Calculated properties

cation–anion codoped Pca2₁ HfO2 (Nb on 12.5% of cation sites, N on 6.25% of anion sites), stress-free, one quasi-random Hf28Nb4O60N4 cell, uniform polarization reversal through the tetragonal structure by DFT-LDA (remark: not checked against measurements; the tetragonal structure is distorted) => polarisation switching barrier 79.3 meV per formula unit, energy difference between the reversed and initial states at fixed dopant positions 3.2 meV per formula unit, half the switched polarization along c 57.8 μC/cm²
reaction H2* → 2 H* on Ru(0001) precovered with 1.3 chd per nm², 1.59 nm² cell, chd: 1,3-cyclohexadiene by RPBE//rev-vdW-DF2 (remark: the search may have missed a lower arrangement of the layer) => transition-state energy relative to the adsorbed reactant 0.13 eV, reverse activation barrier from the separately adsorbed products 0.78 eV, ETS − E(gas-phase reactant) -0.13 eV
otherwise H-terminated Ge(001)-(2×1), reaction Ge2H6(g) → GeH3* + GeH3* (dissociative adsorption) at the two atoms of one dimer (bare Ge and bare Ge), 2.56 nm² cell by r²SCAN+rVV10 (remark: not checked against measurements; other bonds change too; the product isn't quite the equation's) => ΔE_rxn from the separated reactants to the product -0.61 eV
aqueous cleavage of the Zn-O bond of Zn(OH)(H2O)2-OSn(OH)3 (a cluster model of an oxide of In, Ga, Zn or Sn, such as IGZO or ITO) by HF with H3O⁺, 3 further explicit waters, etchant at 1 mol/L, its parts already together, a path on which the metal first binds the new group by PBE0-D3(BJ)/SMD//B3LYP-D4 (remark: this method missed its lab check; includes the metal's uptake of water; the metal may hold too few waters; forms with a further bridge, which can be much lower, were left out) => Gibbs free energy of the reactant complex relative to the separated reactants at 25 °C -113.1 kJ/mol, activation free energy from the separated reactants to the first transition state (Zn–F bond formation) at 25 °C -104.2 kJ/mol, free-energy difference at 25 °C (first intermediate, with the bond intact and a non-water entering group attached to the metal, minus separated reactants) -119.7 kJ/mol, Gibbs free energy change from the isolated reactants to the second transition state (hydrogen transfer) at 25 °C -102.9 kJ/mol, Gibbs free energy of the second intermediate (bond intact, new non-water ligand on the metal) relative to the separated reactants at 25 °C -113.3 kJ/mol, ΔG of the product complex vs. separated reactants (25 °C) -109.3 kJ/mol
α-cristobalite SiO2(101) with 4.9 single silanols per nm², reaction O-SiH(NMe2)2* + H2O2 → O-Si(NMe2)2(OH)* + H2O (oxidant's insertion; following O-H* + SiH(NMe2)3 → O-SiH(NMe2)2* + HNMe2; the grafted Si is bonded to one O of the surface), 1.63 nm² cell by transition-state theory on ωB97M-V//r²SCAN+rVV10 (remark: not checked against measurements) => lg(r/s⁻¹) per free surface site, gas → TS, 1 Torr, 100 °C -9.9, lg(r/s⁻¹) per free surface site, gas → TS, 1 Torr, 200 °C -7.5, lg(r/s⁻¹) per free surface site, gas → TS, 1 Torr, 300 °C -5.8, lg(r/s⁻¹) per free surface site, gas → TS, 1 Torr, 400 °C -4.7, log10 of the rate constant in s⁻¹ from the adsorbed state at 100 °C -7.6, log10 of the rate constant in s⁻¹ from the adsorbed state at 200 °C -3.2
reaction Ni(cyclo[CCHCHCHCH])(CH2CHCH2)* → Ni(CH2CHCH2)* + cyclo[CCHCHCHCH]* on Ni/Si-terminated NiSi(111) by optB88-vdW//rev-vdW-DF2 (remark: this method puts whole depositions too far uphill) => energy change of the surface reaction, each species adsorbed on its own -0.56 eV
amorphous In-Ga-Zn-O (In:Ga:Zn = 1:3:2), H atom (neighbours Ga at 1.62 Å (which has 3 O); nearest O at 2.58 and 2.60 Å) at an O vacancy holding one H (charge 0; as H on metal; the missing O was bonded to 1 In and 3 Ga; nearest metals Ga at 1.7 Å, In at 2.2 Å, Ga at 2.3 Å, Ga at 2.4 Å and Ga at 3.0 Å) by HSE06 on r²SCAN geometries (remark: not checked against measurements; a learned potential made the glass; this form is never the stable one in HSE06) => one-third of the trace of the ¹H hyperfine tensor 87 MHz, smallest-magnitude principal value of the ¹H hyperfine tensor 81.0 MHz, intermediate-magnitude principal value of the ¹H hyperfine tensor 82.0 MHz, largest-magnitude principal value of the ¹H hyperfine tensor 99.0 MHz
dissociation of adsorbed Al(C2H5)3 into adsorbed Al(C2H5)2 and C2H5 on the Al-terminated RuAl(100) surface by rev-vdW-DF2 (remark: this method missed its lab check) => transition-state energy relative to the adsorbed reactant 0.79 eV, ETS − E(gas-phase reactant) -0.90 eV
a vacancy of Ga in free-standing monolayer GaTe by HSE06 hybrid DFT (remark: a further charge may be stable) => stable defect charge q (EF = midgap) -1 e, maximum stable defect charge q_max 1 e, most negative thermodynamically stable charge -1 e
acid dissociation C4H14N3⁺ ⇌ C4H13N3 + H⁺ in water, ligand, in any protonation state: diethylenetriamine by PBE0-D3(BJ)/SMD//B3LYP-D4 with 12 explicit outer waters (remark: the method's mean absolute error on like measurements is 1.6 log units) => ionisation constant pKa at 25 °C 8.2
CH3NHCH adsorbed on Mo(110) by rev-vdW-DF2 => net QTAIM charge on the adsorbate -0.65 e, adsorbate-induced work function change, one adsorbate per 1.12 nm² -0.76 eV, highest harmonic vibrational frequency of the adsorbate 3370 cm-1
ZnInGaO4 (space group R3m), Sc on Zn's site, with the pure elements as reservoirs by rev-vdW-DF2 with HSE06 band edges (remark: not checked against measurements) => formation energy ΔEf with the Fermi level at the center of the bandgap -5.82 eV, q minimizing the formation energy E_f(q) at EF = Eg/2 above the VBM 1 e
amorphous ternary oxide containing indium and zinc in a mole ratio of 1 to 5, O atom (bonded to 2 In and 1 Zn at 1.99 to 2.10 Å), defect-free, quenched sample 2 by HSE06 on r²SCAN geometries (remark: such values missed their lab check; a learned potential made the glass) => ¹⁷O quadrupolar coupling constant C_Q -4.79 MHz
CuAu-ordered GaAlAs2 (space group P-4m2), interstitial B, an ordered alloy by DD-RSH-CAM (remark: a lower state may be missing; a charge may not be stable; this method missed its lab check) => E(3+/+) - E_VBM 0.01 eV, E_CBM - E(3+/+) 2.02 eV, E(-/2-) - E_VBM 1.99 eV, E_CBM - E(-/2-) 0.04 eV
Si (space group Fd-3m), gallium on a silicon site at a coherent twin boundary (CTB) on (111), charge -1, relative to its site in the bulk by r²SCAN (VASP) (remark: not checked against measurements) => relative energy of the site with local hexagonal stacking at a distance of 1.2 Å from the middle of the fault -0.024 eV, relative energy of the site with local cubic stacking at a distance of 2.0 Å from the middle of the fault -0.003 eV, relative energy of the site with local cubic stacking at a distance of 4.3 Å from the middle of the fault -0.001 eV, relative energy of the site with local cubic stacking at a distance of 5.1 Å from the middle of the fault 0.002 eV, relative energy of the site with local cubic stacking at a distance of 7.5 Å from the middle of the fault -0.001 eV
amorphous In-Ga-Zn-O (In:Ga:Zn = 2:2:1), Zn atom (bonded to 4 O at 1.93 to 1.96 Å), defect-free, quenched sample 8 by r²SCAN with semicore states (remark: such values missed their lab check; a learned potential made the glass) => ⁶⁷Zn quadrupolar coupling constant C_Q -8.7 MHz
HfZrO4 (space group Pc), vacancy-vacancy pair (Vac_O–Vac_Zr), an ordered alloy, in its lowest form at each charge by DD-r²SCAN (remark: not checked against measurements) => minimum principal component of the elastic dipole tensor, charge state -2, Fermi level at the valence band maximum (positive for expansion) 0.9 eV, elastic dipole tensor, middle principal component, q = -2, EF at VBM, positive if the defect expands the lattice 7.5 eV, most positive principal value of the elastic dipole tensor for charge state -2, Fermi level pinned at the VBM (positive for an expansive defect) 15.5 eV
V_O + N near the interface of a-SiO2 on a-InGaZnO4, 0.7 Å into the amorphous InGaZnO4 from interface 2 by HISS (remark: one site in one model; a metastable level in HSE06; the same calculation in HSE06 missed its lab check) => Et − Ev (+1/0), a-InGaZnO4 2.42 eV, Et − Ev (0/-1), a-InGaZnO4 2.50 eV
an adlayer of atomic C on Ir(211), 1.09 nm² cell by RPBE//rev-vdW-DF2 (remark: the surface itself rearranges) => mean reaction energy per adsorbate for forming the adlayer from CH4(g) and H2(g), at 16.4 nm⁻² 2.60 eV, mean reaction energy per adsorbate for forming the adlayer from CH4(g) and H2(g), at 17.4 nm⁻² 2.65 eV
amorphous In-Ga-Zn-O (In:Ga:Zn = 2:1:3), Ga atom (bonded to 4 O; 3.89 Å from the defect) at an O vacancy (charge +2; the missing O was bonded to 2 In, 1 Ga and 1 Zn; nearest metals In at 2.2 Å, Ga at 2.3 Å, In at 2.3 Å, Zn at 2.9 Å and Zn at 3.4 Å) by HSE06 on r²SCAN geometries (remark: such values missed their lab check; a learned potential made the glass; includes a lasting rearrangement of the glass) => ⁷¹Ga QCC (C_Q) 22.3 MHz
Pd2Zn (space group Pnma), r2SCAN structure, axes b < a < c by r²SCAN+SOC + Boltzmann transport with a constant mean free path (remark: not checked against measurements) => transverse orbital magnetoresistance ratio averaged over three axes for field times mean free path of 100 T nm 3.1 %, transverse orbital magnetoresistance ratio averaged over three axes for field times mean free path of 1000 T nm 57 %, longitudinal orbital magnetoresistance Δρ/ρ at Bℓ = 100 T nm, averaged over three axes 0.79 %, longitudinal orbital magnetoresistance Δρ/ρ at Bℓ = 1000 T nm, averaged over three axes 12 %
trisilylamine adsorbed on hydroxylated anatase TiO2(001), with 4.7 terminal OH per nm², coverage 0.78 per nm², intact by r²SCAN+rVV10 (remark: the real surface's reconstruction is left out) => net atoms-in-molecules (Bader) charge on the adsorbate 0.28 e, adsorption-induced change in vacuum level, ΔE_vac -0.25 eV
GaAs (space group P63mc), slip by 1/3[-1-123] on the (11-22) plane, between atomic planes 1.28 Å apart by LDA on r²SCAN geometries (remark: not checked against measurements) => γ_usf with in-plane atomic positions held fixed and relaxation along the plane normal 1808 mJ/m²
OH-terminated a-MoO3 (4.1 OH/nm²) as a model for molybdenum native oxide, reaction O-H* + MoO2(acac)2 → O-MoO2(acac)* + Hacac (MoO2(acac)2 = bis(acetylacetonato)dioxomolybdenum), 1.46 nm² cell by HSE06-D3(BJ)//r²SCAN+rVV10 (remark: not checked against measurements; a structure isn't fully relaxed; one patch of a glass that a learned potential made) => net reaction energy with reactants and products at infinite separation -0.46 eV, by-product desorption energy 0.71 eV
HfO2 (space group Pca21), Ta on Hf's site, net spin 0 μB at charge -3 and 1 μB at charge -4 by HSE06 hybrid DFT => generalised configuration coordinate offset ΔQ between the -3 and -4 charge states 7.82 amu^½ Å, largest single-atom relaxation between charge states -3 and -4 0.44 angstrom
V_O + N near the interface of a-HfO2 on a-In3GaZn2O8, 2.9 Å into the amorphous In3GaZn2O8 from interface 1 by HISS (remark: one site in one model; includes a wider rearrangement of the stack; a lower structure may be missing; its depth differs with its charge; not checked against measurements) => binding energy Eb referenced to an isolated N atom, positive for a bound state, for the Fermi level at the valence band maximum of amorphous In3GaZn2O8 4.68 eV
β-phase Si3N4(0001) functionalized with 6.0 NH2 nm⁻² and 6.0 NH nm⁻², recoil ejection of NH2 from the surface, kick along the outward normal to the group NH2 as a whole, which has 1 N-Si bond to the surface and whose N lies 0.86 Å below the highest atom, 1.50 nm² cell at 0 K by r²SCAN+rVV10 on r²SCAN geometries (remark: not checked against measurements) => frozen-geometry removal energy E_rem of neutral NH2 4.91 eV
Ge-substituted Pca2₁ ZrO2, 6.25% of cation sites, (111) film at +1% biaxial strain, one quasi-random Zr30Ge2O64 cell, single domain, axis 1 the long one and 3 along the polarization as counted from fluorite by r²SCAN+rVV10 => frozen-ion piezoelectric stress coefficient e33 0.57 C m⁻², relaxed-ion minus clamped-ion piezoelectric constant e33 -2.51 C m⁻², C33 (clamped-ion) 428 GPa
gas-phase reaction ZrCp2Cl2 + HF → ZrCp2FCl + HCl by transition-state theory on CCSD(T)//PBE0-D3(BJ) (remark: not checked against measurements; the barrier from the reactants' complex may be much higher) => common logarithm of the pseudo-unimolecular rate constant in s⁻¹ at 200 °C with the co-reactant at 100 Pa -0.1, common logarithm of the pseudo-unimolecular rate constant in s⁻¹ at 300 °C with the co-reactant at 100 Pa 0.3, common logarithm of the pseudo-unimolecular rate constant in s⁻¹ at 400 °C with the co-reactant at 100 Pa 0.5
amorphous In-Ga-Zn-O (In:Ga:Zn = 3:1:2), O atom (neighbours Zn at 1.79 Å (which has 3 O), In at 2.06 Å (5 O), In at 2.06 Å (5 O); 3.19 Å from the defect) at an O vacancy (charge +2; the missing O was bonded to 2 In, 1 Ga and 1 Zn; nearest metals In at 2.1 Å, In at 2.3 Å, Ga at 2.4 Å, Zn at 2.9 Å and Ga at 3.3 Å) by HSE06 ΔSCF on r²SCAN geometries (remark: not checked against measurements; a learned potential made the glass; includes a lasting rearrangement of the glass; without the cell's charged background, about 0.2 eV higher per unit of positive charge) => O 1s core-level binding energy shift relative to the O average in the defect-free film 0.19 eV
layered hexagonal (held flat) AlN with Zn on 8.33% of the cation sites and Si on 8.33% of the cation sites, clamped to the wurtzite phase's (0001) plane at +2% biaxial strain, one quasi-random Al40Zn4Si4N48 cell by r2SCAN meta-GGA (remark: not checked against measurements) => a-axis length 3.167 angstrom, cell length c 4.359 angstrom
Au adatom on free-standing monolayer 2H-MoS2 by dielectric-dependent range-separated hybrid r²SCAN (remark: such values missed their lab check) => E(+/0) - E_VBM 0.93 eV, E_CBM - E(+/0) 1.83 eV, ε(+1/0) − E_vac -5.73 eV, E(0/-) - E_VBM 2.47 eV, E_CBM - E(0/-) 0.28 eV, ε(0/-1) − E_vac -4.19 eV